crystal	system	functional	remark	⁷¹Ga QCC (C_Q) [MHz]
non-crystalline In–Ga–Zn oxide with [In]:[Ga]:[Zn] = 2:3:1	Ga atom (bonded to 5 O; 3.75 Å from the defect) at interstitial H (charge -1; as H on metal; nearest metals Zn at 1.7 Å, Ga at 2.0 Å, In at 2.2 Å, In at 2.3 Å and Zn at 2.9 Å)	LAK on r2SCAN geometries	such values missed their lab check; a learned potential made the glass; usually not the lowest form at this charge	10.6
amorphous In-Ga oxide (In:Ga = 1:5)	Ga atom (bonded to 4 O at 1.86 to 1.90 Å), defect-free, quenched sample 7	HSE06 on r2SCAN geometries	such values missed their lab check; a learned potential made the glass	18.7